r2SCAN+D3(BJ) run on NbW3S7Se (P3m1) finished: unit-cell parameter a = 3.224 Å, c-axis length = 24.72 Å
PBEsol run on La4HfAs5 (I4), Zn substituting for As (next to 2 Hf and 4 La), 1 in 15 finished: unit-cell parameter a = 9.354 Å, c-axis length = 5.993 Å, average distance from the dopant site to its 6 nearest neighbors = 3.086 Å, ΔV/V (per-atom volumes) = -0.197 %
r2SCAN run on tetragonal Fe₆GaAl (P4/mmm) finished: unit-cell parameter a = 3.644 Å, c-axis length = 7.279 Å
r2SCAN run on rhombohedral Ag₁₉PdCu₁₂ (R3m) finished: unit-cell parameter a = 5.614 Å, c-axis length = 53.31 Å
r2SCAN+D3(BJ) run on hexagonal WMo₃Se₈ (P6̄m2), Cl dopant on a Se site (Cl_Se) (site 2 of 4), 12.5% Cl doping finished: unit-cell parameter a = 3.293 Å, c-axis length = 26.08 Å, average distance from the dopant site to its 3 nearest neighbors = 2.578 Å, ΔV/V (per-atom volumes) = -0.374 %
r2SCAN run on delafossite AgInO2 (R-3m), Si substituting for Ag, 1 in 7 finished: unit-cell parameter a = 3.328 Å, c-axis length = 18.73 Å, average distance from the dopant site to its 2 nearest neighbors = 1.643 Å, ΔV/V (per-atom volumes) = 1.621 %
r2SCAN+D3(BJ) run on triclinic H₈CdC₄N₆S₄ (P1̄) finished: unit-cell parameter a = 3.996 Å, lattice parameter b = 7.485 Å, c-axis length = 10.03 Å
r2SCAN run on tetragonal Ti₂Pt (I4/mmm) finished: unit-cell parameter a = 3.148 Å, c-axis length = 9.602 Å
r2SCAN run on rhombohedral Al₆BAs₇ (R3m), Be dopant on a B site (Be_B), 1 out of 4 finished: unit-cell parameter a = 3.946 Å, c-axis length = 67.88 Å, average distance from the dopant atom to the nearest neighboring atom = 2.189 Å, ΔV/V (per-atom volumes) = 0.610 %
r2SCAN run on cubic ScHfRuNi (F4̄3m), Co dopant on a Ru site (Co_Ru), 1 out of 8 finished: unit-cell parameter a = 6.361 Å, average distance from the dopant site to its 8 nearest neighbors = 2.726 Å, ΔV/V (per-atom volumes) = -0.621 %
HSE06 run on rhombohedral Pb₃CdS₂Se₂ (R3̄m) finished: unit-cell parameter a = 4.197 Å, c-axis length = 41.20 Å, mass density = 7.577 g cm⁻³, ⟨d_NN⟩ = 2.943 Å, shortest interatomic distance d_min = 2.810 Å
r2SCAN run on Sn3Ge5 (Cm) finished: unit-cell parameter a = 15.81 Å, lattice parameter b = 4.240 Å, c-axis length = 7.345 Å
r2SCAN+rVV10 run on rhombohedral tin disulfide (SnS₂) (R3̄m), Lu dopant on a Sn site (Lu_Sn) (site 1 of 2), 1 out of 12 finished: unit-cell parameter a = 3.683 Å, c-axis length = 52.94 Å, average distance from the dopant site to its 6 nearest neighbors = 2.638 Å, ΔV/V (per-atom volumes) = -0.276 %
r2SCAN run on orthorhombic Co₂NiAgAl₄ (Cmmm) finished: unit-cell parameter a = 6.015 Å, lattice parameter b = 12.00 Å, c-axis length = 2.786 Å, mass density = 6.478 g cm⁻³, ⟨d_NN⟩ = 2.509 Å, shortest interatomic distance d_min = 2.469 Å
r2SCAN run on tetragonal Zr₂Ti₂CrN₅ (I4/mmm) finished: unit-cell parameter a = 3.119 Å, c-axis length = 21.88 Å, mass density = 6.245 g cm⁻³, ⟨d_NN⟩ = 2.122 Å, shortest interatomic distance d_min = 2.039 Å
r2SCAN+rVV10 run on α-As2Te3 (C2/m) finished: unit-cell parameter a = 14.64 Å, lattice parameter b = 4.021 Å, c-axis length = 9.999 Å [expt.: a = 14.4 Å (300 K, on the paper's own axes)]
HSE06 run on orthorhombic zinc metagermanate (ZnGeO₃) (Pnma), Mo dopant on a Ge site (Mo_Ge), 1 out of 8 finished: unit-cell parameter a = 5.100 Å, lattice parameter b = 7.371 Å, c-axis length = 5.016 Å, average distance from the dopant site to its 6 nearest neighbors = 2.005 Å, ΔV/V (per-atom volumes) = 1.978 %
r2SCAN run on tetragonal Ta₂Nb₂Ru (I4/mmm), Hf dopant on a Ta site (Hf_Ta), 1 out of 10 finished: unit-cell parameter a = 3.219 Å, c-axis length = 16.48 Å, average distance from the dopant site to its 14 nearest neighbors = 3.012 Å, ΔV/V (per-atom volumes) = 0.591 %
r2SCAN run on orthorhombic Y₂ScInN₄ (Pmm2) finished: unit-cell parameter a = 3.352 Å, lattice parameter b = 4.794 Å, c-axis length = 6.648 Å
HSE06 run on alpha-SrSiO3 (C2/c), Ge substituting for O (site 4 of 5), 1 in 18 finished: unit-cell parameter a = 13.04 Å, lattice parameter b = 7.285 Å, c-axis length = 11.25 Å, average distance from the dopant atom to the nearest neighboring atom = 2.305 Å, ΔV/V (per-atom volumes) = 7.849 %
r2SCAN run on monoclinic Sn₆GeSi₉ (Cm), P dopant on a Si site (P_Si) (site 8 of 9), 1 out of 27 finished: unit-cell parameter a = 7.201 Å, lattice parameter b = 4.156 Å, c-axis length = 27.27 Å, average distance from the dopant site to its 4 nearest neighbors = 2.474 Å, ΔV/V (per-atom volumes) = -0.295 %
r2SCAN run on monoclinic Pt₅Ni₃Ge₇Si (Pm), Al dopant on a Ge site (Al_Ge) (site 7 of 7), 1 out of 21 finished: unit-cell parameter a = 8.201 Å, lattice parameter b = 3.607 Å, c-axis length = 8.203 Å, average distance from the dopant site to its 8 nearest neighbors = 2.613 Å, ΔV/V (per-atom volumes) = -0.281 %
r2SCAN run on NiHgF6 (R-3) finished: unit-cell parameter a = 4.986 Å, c-axis length = 13.97 Å
r2SCAN run on BaPd2Al9 (P6/mmm) finished: unit-cell parameter a = 8.136 Å, c-axis length = 4.074 Å
r2SCAN run on cubic ZrNbMoIr (F4̄3m), Sn dopant on a Nb site (Sn_Nb), 12.5% Sn doping finished: unit-cell parameter a = 6.495 Å, average distance from the dopant site to its 8 nearest neighbors = 2.859 Å, ΔV/V (per-atom volumes) = 0.438 %
r2SCAN run on HfZrTiPdNi3As4 (P1), P substituting for As (5-fold site), 1 in 12 finished: unit-cell parameter a = 3.772 Å, lattice parameter b = 6.387 Å, c-axis length = 7.274 Å, average distance from the dopant site to its 5 nearest neighbors = 2.345 Å, ΔV/V (per-atom volumes) = -0.595 %
r2SCAN run on purpurite (manganese(III) phosphate) (remark: not the ground state) finished: unit-cell parameter a = 9.687 Å, lattice parameter b = 5.942 Å, c-axis length = 4.814 Å
r2SCAN run on tetragonal LiTiPtAl (P4/nmm) finished: unit-cell parameter a = 4.561 Å, c-axis length = 5.781 Å, mass density = 7.646 g cm⁻³, ⟨d_NN⟩ = 2.661 Å, mean nearest-neighbour (NN) distance of aluminum for a coordination number of 10 = 2.738 Å
r2SCAN run on orthorhombic TiWCoPt (Pmmm) finished: unit-cell parameter a = 3.676 Å, lattice parameter b = 3.865 Å, c-axis length = 3.951 Å, mass density = 14.37 g cm⁻³, ⟨d_NN⟩ = 2.667 Å, mean nearest-neighbour (NN) distance of platinum for a coordination number of 12 = 2.710 Å
r2SCAN run on La5Si3O (Fmmm), F substituting for O, 1 in 4 (remark: doubtful: the cells may differ in a second way, such as a distortion that only some of them made, so their differences needn't come from the stated change) finished: unit-cell parameter a = 11.45 Å, lattice parameter b = 11.47 Å, c-axis length = 14.32 Å
r2SCAN run on Au2Cu13 (P-1), Pd substituting for Au, 1 in 4 finished: unit-cell parameter a = 5.770 Å, lattice parameter b = 5.810 Å, c-axis length = 6.344 Å, average distance from the dopant site to its 12 nearest neighbors = 2.614 Å, ΔV/V (per-atom volumes) = -0.772 %
r2SCAN run on cubic Y₆Al₂O (Fm3̄m) finished: unit-cell parameter a = 9.565 Å, mass density = 4.580 g cm⁻³, ⟨d_NN⟩ = 2.589 Å, shortest interatomic distance d_min = 2.362 Å